Computed values

Q: What does r²SCAN give for the (-111) surface of Sr8Ga16S31 (P1)?
A: The specific surface energy is 0.47 J m-2.